| Formula | Symmetry | Case | Functional | Volume per atom [Å³/atom] |
|---|---|---|---|---|
| CrRh4CuGa2 | P4/mmm, no. 123 | 5 GPa | hybrid DFT (HSE06) | 13.0 |
| MgCN2 | P63/mmc | -3.6% uniaxial strain along [1-100] | DFT (PBEsol) | 10.6 |
| Pb5Se4Te | R-3m | -1% biaxial strain in the (0001) plane | GFN1-xTB (tight binding) | 26.6 |
| ZnSiSe3 | R-3, no. 148 | - | rVV10 | 22.5 |
| Li4NCl | R-3m, no. 166 | - | rev-vdW-DF2 | 12.9 |
| Zr2GeC | R3m, no. 160 | - | DFT (PBEsol) | 16.1 |
| Ba2PbSnO6 | C2/m, no. 12 | - | DFT (PBEsol) | 14.8 |
| HfSn4S6Se4 | P3m1 | - | r²SCAN+D3(BJ)-ATM | 24.3 |
| CaAuHg3 | I4mm, no. 107 | - | hybrid DFT (HSE06) | 25.0 |
| NaSrAt3 | P6_3/mmc, no. 194 | 3 GPa | DFT (PBEsol) | 41.8 |
| NbSi3C4 | Cm, no. 8 | - | r²SCAN+D3(BJ)-ATM | 11.3 |
| SrAl2S2Se2 | Cccm, no. 66 | - | PET-OMat-S (machine-learned potential) | 26.0 |